Computed values

cesium terbium telluride (CsTbTe₂) (No. 194) was studied in r2SCAN+rVV10, where its conduction-band density-of-states effective mass equals 1.2 m₀, its N_c at 300 K equals 3.2e+19 cm⁻³, its ΔE to next CB equals 0.19 eV, its effective mass of a hole (m*_h) equals 0.64 m₀, its hole DOS mass m_dh equals 2.4 m₀ and its valence band effective density of states N_v at 300 K equals 9.4e+19 cm⁻³.
AuTeCl7 (P-1) was studied in r2SCAN+rVV10, where its conduction-band density-of-states effective mass equals 4.0 m₀, its N_c at 300 K equals 2e+20 cm⁻³, its ΔE to next CB equals 0.07 eV, its effective mass of a hole (m*_h) equals 2.8 m₀, its hole DOS mass m_dh equals 4.2 m₀ and its valence band effective density of states N_v at 300 K equals 2.2e+20 cm⁻³.
Within r2SCAN+rVV10, PbScInBr6 (P312) is found to have a conduction-band density-of-states effective mass of 11 m₀, a N_c at 300 K of 9.6e+20 cm⁻³, a ΔE to next CB of 0.00 eV, an effective mass of a hole (m*_h) of 1.8 m₀, a hole DOS mass m_dh of 3.1 m₀ and a valence band effective density of states N_v at 300 K of 1.3e+20 cm⁻³.
Li2SrNb2O7 (Cmcm) was studied in DFT (r2SCAN), where its conduction-band density-of-states effective mass equals 1.5 m₀, its N_c at 300 K equals 4.6e+19 cm⁻³, its ΔE to next CB equals 0.04 eV, its effective mass of a hole (m*_h) equals 4.8 m₀, its hole DOS mass m_dh equals 6.1 m₀ and its valence band effective density of states N_v at 300 K equals 3.7e+20 cm⁻³.
Within r2SCAN+U, In3WO7 (P1) is found to have a conduction-band density-of-states effective mass of 0.42 m₀, a N_c at 300 K of 6.9e+18 cm⁻³, an energy difference from the first conduction band to the next with the same spin of 1.30 eV, an effective mass of a hole (m*_h) of 17 m₀, a hole DOS mass m_dh of 12 m₀ and a valence band effective density of states N_v at 300 K of 1.1e+21 cm⁻³.
Within DFT (r2SCAN), LiAgS (Cmme) is found to have a conduction-band density-of-states effective mass of 0.60 m₀, a N_c at 300 K of 1.2e+19 cm⁻³, a ΔE to next CB of 0.36 eV, an effective mass of a hole (m*_h) of 0.54 m₀, a hole DOS mass m_dh of 0.55 m₀ and a valence band effective density of states N_v at 300 K of 1e+19 cm⁻³.
VKHBP₂O₉ (No. 2) was studied in r2SCAN+U, where its conduction-band density-of-states effective mass equals 7.5 m₀, its N_c at 300 K equals 5.1e+20 cm⁻³, its energy difference from the first conduction band to the next with the same spin equals 0.06 eV, its exchange splitting between the conduction band minima of the two spin channels equals 1.31 eV, its effective mass of a hole (m*_h) equals 13 m₀ and its hole DOS mass m_dh equals 5.7 m₀.
Within r2SCAN+rVV10, InSrBr₂Cl (No. 11) is found to have a conduction-band density-of-states effective mass of 1.8 m₀, a N_c at 300 K of 6.1e+19 cm⁻³, a ΔE to next CB of 0.75 eV, an effective mass of a hole (m*_h) of 6.3 m₀, a hole DOS mass m_dh of 7.2 m₀ and a valence band effective density of states N_v at 300 K of 4.9e+20 cm⁻³.